DFT results

| compound | space group | functional | E$_{form}$ [eV per atom] |
|---|---|---|---|
| Zn4SnGeSi2As8 | P1 | r2SCAN | -0.20 |